First-principles data

cubic RuSi [Pm-3m], Cu solute, element-rich limits at μi = μi(pure element) or where a vacancy formation energy reaches zero, other compounds neglected | optB86b-vdW on r2SCAN geometries (remark: the same calculation in r2SCAN missed its lab check; may not be converged with the cell's size; this route is in doubt) | equilibrium activation energy of diffusion by Si vacancies, from its most stable site (Ru-rich) 2.25 eV | equilibrium activation energy of diffusion by Si vacancies, from its most stable site (Si-rich) 2.86 eV